{"formula": "nickel monosilicide (011) [Pnma] on a dimolybdenum carbide (111) [Pbcn] substrate", "xc": "r2SCAN+rVV10", "work of separation [J/m²]": 3.98, "shortest distance across [Å]": 2.02, "contact potential [eV]": 0.66}
{"formula": "P4mm PbTiO3(210) on P212121 BeO2H2(011)", "xc": "r2SCAN+rVV10", "work of separation [J/m²]": 1.11, "shortest distance across [Å]": 1.56, "interface dipole [eV]": 0.02}
{"formula": "Ti₉Se₂(010) [Pbam] on a calcium selenide (100) [Fm-3m] substrate", "xc": "r2SCAN+rVV10", "remark": "this method failed a lab check: work of separation", "work of separation [J/m²]": 0.92}
{"formula": "lead selenide (110) [Fm-3m] on a molybdenum trioxide (100) [Pnma] substrate", "xc": "r2SCAN+rVV10", "work of separation [J/m²]": 0.29, "shortest distance across [Å]": 2.70, "interface dipole [eV]": -1.74}
{"formula": "tungsten(110) on top of lead(II) oxide (001) (litharge type)", "xc": "r2SCAN+rVV10", "remark": "this method failed its lab check", "work of separation [J/m²]": 1.00, "work of adhesion (at most twice the metal's surface energy) [J/m²]": 1.00, "contact angle [degrees]": 138}
{"formula": "I4/mcm Mo2B(001) on Pnma La2TiO5(100)", "xc": "r2SCAN+rVV10", "remark": "this method failed a lab check: work of separation", "work of separation [J/m²]": 2.11}
{"formula": "gold(111) on top of magnesium gallate (001) (spinel type)", "xc": "r2SCAN+rVV10", "remark": "this method failed a lab check: a work of adhesion's change between two substrates", "work of separation [J/m²]": 0.72, "work of adhesion (at most twice the metal's surface energy) [J/m²]": 0.72, "contact angle [degrees]": 114}
{"formula": "copper(I) bromide (110) [F-43m] on a zinc tin phosphide (110) [I-42d] substrate", "xc": "r2SCAN+rVV10", "work of separation [J/m²]": 1.09, "shortest distance across [Å]": 2.17, "interface dipole [eV]": 0.06}
{"formula": "lead(100) [Fm-3m] on a RuGe(100) [P2₁3] substrate", "xc": "r2SCAN+rVV10", "remark": "this method failed a lab check: work of separation", "work of separation [J/m²]": 1.95}
{"formula": "YGe₃(001) [Cmcm] on a molybdenum ditelluride (001) [P2₁/m] substrate", "xc": "r2SCAN+rVV10", "work of separation [J/m²]": 0.56, "shortest distance across [Å]": 2.90, "contact potential [eV]": -0.57}
{"formula": "rhodium(001) on top of magnesium gallate (001) (spinel type)", "xc": "r2SCAN+rVV10", "remark": "this method failed a lab check: a work of adhesion's change between two substrates", "work of separation [J/m²]": 1.35, "work of adhesion (at most twice the metal's surface energy) [J/m²]": 1.35, "contact angle [degrees]": 124}
{"formula": "Mo₃Ga(100) [Pm-3n] on a Ti₂Se(100) [Pnnm] substrate", "xc": "r2SCAN+rVV10", "work of separation [J/m²]": 3.40, "shortest distance across [Å]": 2.38, "contact potential [eV]": 0.12}